crystal, space group, theory, volume [Å³/atom]
Ba10LaMoSn4P12, "P1, No. 1", r2SCAN+rVV10, 31.0
Ba3Ge4Se, "Pnma, No. 62", r2SCAN, 32.3
Ni2Ga2Si, "P-3m1, No. 164", r2SCAN, 13.0
Hg35CdO35(O3), "P1, No. 1", HSE06, 18.2